DFT results

amorphous oxide of In and Zn in the atomic ratio 1:5, Zn atom (bonded to 4 O; 3.86 Å from the defect) at interstitial H (charge -1; as a hydroxyl; nearest metals Zn at 2.5 Å, Zn at 2.6 Å, Zn at 2.6 Å, Zn at 2.7 Å and In at 2.7 Å) / DFT (r2SCAN) (remark: not checked against measurements; a learned potential made the glass; it may ionize in a larger cell; metals trap two of the electrons, and in HSE06 such forms are almost never as stable as charge +1; includes a lasting rearrangement of the glass; without the cell's charged background, about 0.2 eV higher per unit of positive charge; with the core hole its sign may differ) / initial-state Zn 1s binding-energy shift (relative to its element's mean in the defect-free film): -0.28 eV / initial-state Zn 1s binding-energy shift (relative to the same atom without the defect): -0.47 eV